{"compound": "Y2AuAg3", "space_group": "P4mm", "system": "(110) surface, 5.2 Å film", "method": "r²SCAN+SOC", "WF [eV]": 3.4}